Crystal; Symmetry; System; experiment; Method; Remark; Result
zinc-blende BeS; F-43m; -; band gap = 5.5 eV; HSE06@PBE; -; calculated energy band gap 4.1 eV
ordered InGa0.5Al0.5S3; P-6m2, hexagonal; at 0.5 GPa; -; HSE06@PBE; -; calculated lowest direct bandgap 1.067 eV
MnNiAl; P63/mmc, hexagonal; +1% uniaxial strain along [1-100]; -; PET-OMat-S (machine-learned potential); -; volume per atom 13 Å3/atom
ordered Ge0.25Si0.75; P3m1, trigonal; +0.8% uniaxial strain along [0001]; -; PBE0@PBE; -; calculated lowest direct bandgap 1.896 eV
LaPt2Si; R-3m, rhombohedral; -; -; TPSS; -; "electronic density of states near the Fermi level (within about 0.2 eV) 0.441 states/eV per atom; average Fermi velocity 6.305 10⁵ m/s"
In4GaSb5; Imm2; -; -; PET-OMAD-S (machine-learned potential); -; heat of formation -0.1 eV atom⁻¹
pseudocubic CdIn2Se4; -; +0.5% biaxial strain in the (001) plane; -; DFT (r2SCAN); -; volume per atom 29 Å3/atom
BaH2GeO4; I-42d; -; -; vdW-DF-cx; doubtful; hole conductivity effective mass (directional harmonic mean) 4.103 m₀
RuCo; Pm, monoclinic; -; -; RPBE; doubtful: it includes the strain energy of another functional's geometry; heat of formation 0.2 eV atom⁻¹
Sn4PbGeS6; C2/m; -; -; PET-OMAD-S (machine-learned potential); -; volume per atom 23 Å3/atom
PtPd5Ge2Si; Pm, monoclinic; -; -; RPBE; -; electronic density of states near the Fermi level (within about 0.2 eV) 0.221 states/eV per atom
CdHgBr4; P-4m2; -; -; DFT (LDA); -; bulk modulus K 20 GPa
NiIrCl6; C2, monoclinic; -; -; DFT (r2SCAN); doubtful: it includes the strain energy of another functional's geometry; heat of formation -0.8 eV atom⁻¹
cinnabar-type HgTe; -; at 4 GPa; HgTe (phase not stated) at ambient pressure: band gap = 0.0 eV (zero-gap material); PW91; -; calculated energy band gap 0.0 eV
SrAl2SnO6; P4/mmm, tetragonal; -; -; SevenNet-l3i5 (machine-learned potential); -; volume per atom 11 Å3/atom
ordered W0.25Mo0.75SSe; Pm, monoclinic; -2% biaxial strain in the (001) plane; -; GFN1-xTB (tight binding); doubtful: it relaxed to a cell whose proportions differ from the given one's by over 8%; conduction-band effective mass 0.80 m₀
LaCr7O12; C2/m, monoclinic; -; -; PBE+U; -; "lattice parameter along the a axis 10.54 Å; lattice parameter b 7.526 Å; unit-cell parameter c 7.515 Å; angle β between the conventional lattice vectors a and c 134.3 °"
Ti3VSi4; Pmmm, orthorhombic; -; -; DFT (PBE); -; heat of formation -0.5 eV atom⁻¹
Zn2As2O7; C2/m, monoclinic; -; -; DFT (r2SCAN); -; calculated lowest direct bandgap 2.692 eV
Cs3BiSbCl9; P3m1; -; -; DFT (PBE); -; volume per atom 36 Å3/atom
NiCuAl2; P4/mmm; +3% uniaxial strain along [001], other dimensions held; -; DFT (r2SCAN); without LO-TO splitting; highest Γ-point phonon frequency 332 cm-1
MnGeO4; Cmmm; -; -; DFT (LDA); not the ground state; heat of formation -2.0 eV atom⁻¹
La4N3F3; P2/m, monoclinic; -1.5% biaxial strain in the (001) plane; -; HSEsol; -; calculated lowest direct bandgap 1.973 eV
ordered ScRuAs0.5P0.5; P-6, hexagonal; -; -; DFT (LDA); -; heat of formation -1.1 eV atom⁻¹
monoclinic CoGe; C2/m, monoclinic; +0.8% biaxial strain in the (001) plane; -; DFT (LDA); -; "electronic density of states near the Fermi level (within about 0.2 eV) 0.542 states/eV per atom; strain energy E_s 1.732 meV atom⁻¹; average of the two in-plane principal stresses (tension taken as positive) 2.745 GPa"
HfO2; Pca21, orthorhombic; -; HfO2 (phase not stated): smallest direct gap = 5.9 eV; hybrid DFT (HSE06); -; calculated lowest direct bandgap 6.317 eV
NiAs-type TiS; -; -1.5% uniaxial strain along [11-20]; -; DFT (PBEsol); without LO-TO splitting; highest Γ-point phonon frequency 366 cm-1
ScCr3ZnO8; P63mc, hexagonal; -; -; DFT (r2SCAN); -; largest atomic spin magnetic moment 2.470 μB
Ag11CuSn4; Fmm2, orthorhombic; -3% biaxial strain in the (010) plane; -; DFT (r2SCAN); doubtful; strain energy E_s 11.86 meV atom⁻¹
LiInNCl; R3m, rhombohedral; -; -; PBE+D3(BJ); -; volume per atom 15 Å3/atom
ordered Ga0.6Al0.4As0.8Sb0.2; R3m, rhombohedral; +0.8% biaxial strain in the (0001) plane; -; DFT (PBEsol); -; out-of-plane strain ε_⊥ for the (0001) orientation -0.403 %
TiO2; I41/amd, tetragonal; on the lattice of HfO2; unstrained TiO2 (rutile, P42/mnm): highest zone-centre phonon = 826 cm⁻¹ (single crystal, B2g mode); DFT (PBEsol); without LO-TO splitting; highest Γ-point phonon frequency 474 cm-1